Within PBEsol ΔSCF on r2SCAN+rVV10 geometries, a C atom (in C9H24HfN3; bonded to 3 H and N; one of 3 alike) of the adsorbed product of the step Si-H* + Hf(NEtMe)4 → Si-Hf(NEtMe)3* + HNEtMe on Si0.5Ge0.5(100)-(2×1), with one H on each dimer atom (coverage 0.82 per nm²) (remark: not checked against measurements; one random arrangement of the alloy; the product may have lower forms) is found to have a binding-energy offset of the C 1s photoemission line from that of C bonded to one N and 3 H in Hf(NMeEt)4 gas of -0.49 eV.
Within PBEsol, rock-salt AlN doped with 4.17 at.% Er (cation basis) (zero stress, one Al46Er2N48 special quasirandom structure (SQS)) (remark: not checked against measurements) is found to have an a lattice parameter of 4.092 angstrom.
ZrO2 (polar orthorhombic Pca2₁) doped with Sr on 6.25% of the cation sublattice and charge-balanced by vacancies on 3.12% of O sites ((111) film, -2% biaxial strain, Zr30Sr2O62 SQS cell, single domain, axis 1 = long axis, axis 3 ∥ P (fluorite reference)) was studied in r2SCAN (remark: not checked against measurements), where its piezoelectric coefficient e31 equals -0.52 C m⁻², its piezoelectric coefficient e32 equals -2.11 C m⁻², its piezoelectric coefficient e15 equals -0.02 C m⁻² and its piezoelectric coefficient e24 equals 0.68 C m⁻².
Tricarbonyl(trimethylenemethane)ruthenium adsorbed on a full inhibitor layer of butylphosphonic acid (bound by BuPO3H2 + OH* → PC4H10O3* + H2O; 4.5 per nm²), less one molecule per cell, on monoclinic ZrO2(-111), hydroxylated (4.5 bridging OH per nm²) (1.33 nm² surface unit cell) was studied in optB88-vdW//r2SCAN+rVV10 (remark: not checked against measurements; the reference layer relaxed to a lower form), where its adsorption energy for molecular (undissociated) adsorption, negative if favorable equals -0.77 eV.
Within LAK on r2SCAN geometries, an O atom (bonded to 3 Ga; 3.94 Å from the defect) at interstitial H (charge -1; as H on metal; nearest metals In at 1.8 Å, Ga at 1.9 Å, Ga at 3.2 Å, In at 3.3 Å and Ga at 3.7 Å) in amorphous ternary oxide containing indium and gallium in a mole ratio of 1 to 2 (remark: such values missed their lab check; a learned potential made the glass; usually not the lowest form at this charge) is found to have an oxygen-17 quadrupolar coupling C_Q of 6.41 MHz.
Within LC-ωPBE, a N3≡Ga• dangling bond near the Al2O3/Al0.25Ga0.75N(0001) interface (0.9 Å into the Al0.25Ga0.75N from interface 1, the Ga face, (0001), of Al0.25Ga0.75N against Al2O3, total charge 0, reaction: Ga• + HF → Ga-F + H) (remark: one path at one site in one model; the released atom ends up bonded, not free; not checked against measurements) is found to have an energy of the transition state with respect to the neutral dangling bond plus free HF of 1.22 eV, an EFS relative to neutral DB + HF(g) of 0.57 eV and a reaction energy from isolated reactants to isolated products of 0.23 eV.
Within rev-vdW-DF2, CHC on the (211) surface of rhodium precovered with 5.6 oxygen atoms per nm² (1.07 nm² surface supercell) (remark: the search may have missed a lower arrangement of the layer) is found to have a shortest adsorbate-to-substrate C–Rh bond distance of 1.99 angstrom, a r(C–C) within the adsorbate of 1.40 angstrom and an intramolecular C–H bond length of the adsorbed species of 1.10 angstrom.
Substitutional gold in diamond-cubic Ge (total magnetic moment 1 μB for q = 0 and 0 μB for q = -1) was studied in HISS (remark: the spin is unsure; such values missed their lab check), where its lattice relaxation energy in charge state 0, starting from the relaxed structure of charge state -1 equals 0.08 eV, its Huang–Rhys S of the final charge state 0 after a vertical transition at the geometry of charge state -1 equals 6.8, its effective phonon energy at charge 0, 0/-1 configuration coordinate equals 11 meV, its lattice relaxation energy in charge state -1, starting from the relaxed structure of charge state 0 equals 0.11 eV, its Huang–Rhys S of the final charge state -1 after a vertical transition at the geometry of charge state 0 equals 9.0 and its effective phonon energy at charge -1, 0/-1 configuration coordinate equals 12 meV.
Within PBEsol on r2SCAN+rVV10 geometries, perovskite CaTiO3 with 2 substitutional Sc_Ti and 1 V_O in 8 formula units (most favorable arrangement found, cell and ions relaxed, space group P1, referred to pseudo-cubic axes a ≤ b ≤ c) (remark: this method missed its lab check) is found to have an ε∞,aa of 5.34, a high-frequency dielectric constant along b of 5.35 and an optical dielectric constant along the c axis of 5.09.
Within r2SCAN on HSE06 geometries, a chromium substitutional on silicon in beta-Si3N4 (charge +1, spin 1/2, about Cs symmetry, nucleus: Si with 4 N at 1.72 to 1.76 Å, 3.11 Å from the atom with the most spin, mean of 2 alike) (remark: the isotropic part lacks core polarization) is found to have an isotropic HFCC of ²⁹Si of -2.48 MHz and an anisotropic part b of the silicon-29 hyperfine interaction (where A∥ = a + 2b) of -0.61 MHz.
perovskite-structured KTaO3 (stress-free, space group Pm-3m, pseudocubic axes a ≤ b ≤ c, single domain at 0 K and fixed strain) was studied in PBEsol (remark: the same calculation in r2SCAN+rVV10 missed its lab check; the soft mode is very sensitive to the pseudopotentials), where its secant permittivity along c between ±1 MV/cm equals 152, its induced polarization ΔPc (E ∥ c, 1 MV/cm) equals 13.36 μC cm⁻² and its charged energy density for a c-axis field of 1 MV/cm equals 4.97 J/cm³.
the gas-phase ligand exchange RhCl3 + Si2H6 → RhHCl2 + SiH3SiH2Cl was studied in ωB97M-V on a saddle from the learned potential OrbMol-v2 (remark: not checked against measurements; DFT didn't confirm this saddle; a ground state's spin is unsure), where its singlet TS electronic energy with respect to the isolated reactants equals -128.1 kJ/mol.